compound  symmetry  system  method  remark  result
non-crystalline In-Ga oxide of metal composition In:Ga = 2:1  -  O atom (bonded to 3 In and 1 Ga; 3.60 Å from the defect) at interstitial H (charge -1; as a hydroxyl; nearest metals Ga at 2.4 Å, In at 2.5 Å, Ga at 2.6 Å, In at 2.6 Å and In at 2.7 Å)  LAK on r²SCAN geometries  such values missed their lab check; a learned potential made the glass; metals trap two of the electrons, and in HSE06 such forms are almost never as stable as charge +1  quadrupole coupling C_Q of ¹⁷O 1.48 MHz
Hf₀.₅Zr₀.₅O₂:Gd,Ga (P21/c monoclinic), Gd on 3.12% and Ga on 3.12% of cation sites, compensating vacancies on 1.56% of O sites  -  fully relaxed, single Hf₁₅Zr₁₅GdGaO₆₃ SQS  r²SCAN+rVV10  -  mean Bader charge of Gd 2.19 e; mean Bader charge of Hf 2.72 e; mean Bader charge of Zr 2.68 e; mean Bader charge of Ga 1.99 e; mean Bader charge of O -1.35 e
polar Pca2₁ phase of ZrO₂ with 6.25 cat.% Cr and compensating vacancies on 1.56% of O sites  -  at zero stress, single quasirandom Zr₃₀Cr₂O₆₃ supercell without domain walls, tensor axes: 1 long axis, 3 along P (P = 0 in fluorite)  r²SCAN+rVV10  not checked against measurements  elastic constant C44 83 GPa; elastic constant C55 75 GPa; elastic constant C66 117 GPa
rhombohedral F3 Rh1  No. 167  -  rev-vdW-DF2  -  highest phonon frequency, without LO-TO splitting 541 cm-1; zero-point energy 0.060 eV/atom; vibrational entropy at 298 K per mole of formula units 81.3 J/(mol K)
gas-phase dissociative ionization e⁻ + Hf(MeCp)2Me → Hf(MeCp)2 + CH3⁺ + 2 e⁻  -  -  B2GP-PLYP-D3(BJ)//ωB97X-D3(BJ)  not checked against measurements; a ground state's spin is unsure  thermochemical threshold energy at 0 K 13.05 eV
Sr + Ba system (two neutral atoms in free space)  -  lowest electronic state found, relative to the separated-atom limit  scalar-relativistic LDA  not checked against measurements  interaction energy (0.35 Å apart) 8190.3 eV; interaction energy (0.4 Å apart) 5602.3 eV; interaction energy (0.45 Å apart) 4003.6 eV; interaction energy (0.5 Å apart) 2969.1 eV; interaction energy (0.6 Å apart) 1721.5 eV; interaction energy (0.7 Å apart) 1013.0 eV
amorphous InGaZnO4 of low density (4.75 g/cm³)  -  O atom (bonded to 1 In, 1 Ga and 2 Zn; 3.51 Å from the defect) at interstitial H (charge -1; as a hydroxyl; nearest metals Zn at 2.4 Å, Zn at 2.4 Å, Zn at 2.5 Å, Zn at 2.5 Å and Ga at 2.6 Å)  HSE06 on r²SCAN geometries  such values missed their lab check; a learned potential made the glass; it may ionize in a larger cell; metals trap two of the electrons, and in HSE06 such forms are almost never as stable as charge +1; the sign means little, as η is near 1  quadrupole coupling C_Q of ¹⁷O 3.45 MHz
near-interface oxygen vacancy in a-HfO₂/a-In₃GaZn₂O₈  -  d = 3.9 Å from interface 2 into a-In₃GaZn₂O₈, local coordination 4 × In  HSE  one site in one model; one charge is only metastable; the glass itself may hold the carrier; the defect moves or rebonds away from this site; not converged with the cell's size; a lower structure may be missing; this method missed its lab check  transition level above valence band of amorphous In3GaZn2O8 (+2/0) 2.98 eV; transition level below conduction band of amorphous In3GaZn2O8 (+2/0) -0.71 eV; transition level above valence band of amorphous HfO2 (+2/0) 3.09 eV; transition level below conduction band of amorphous HfO2 (+2/0) 2.46 eV